Computed values

r2SCAN gives BiRbF4 (space group P4/mmm) a net magnetic moment μ of 0.0 Bohr magnetons per atom. PBE predicts that WHf (space group Pm-3m) has a net magnetic moment μ of 0.0 Bohr magnetons per atom. r2SCAN predicts that AlTa2B6 (space group P6/mmm) has a net magnetic moment μ of 0.0 Bohr magnetons per atom. r2SCAN gives ZrCu2GeS4 (space group C2/m) a net magnetic moment μ of 0.0 Bohr magnetons per atom.